Simulation summary

compound  space group  functional  K_0 [GPa]
Ta2VSb  Ama2  r2SCAN  193